## La3Ni6Zn5 (Immm)
r²SCAN results
real permittivity ε′ at 633 nm: -2.5
ε$_{2}$ at 633 nm: 23

## Ir$_{3}$RuCa$_{2}$Ge$_{4}$ (#115)
r²SCAN results
real permittivity ε′ at 633 nm: -2.3
ε$_{2}$ at 633 nm: 19

## Fe$_{4}$ZrYSi$_{4}$ (#123)
r²SCAN results
real permittivity ε′ at 633 nm: -0.04
ε$_{2}$ at 633 nm: 17

## quadruple perovskite Ru$_{4}$Cu$_{3}$SrO$_{12}$
r²SCAN results
real permittivity ε′ at 633 nm: 4.3
ε$_{2}$ at 633 nm: 6.0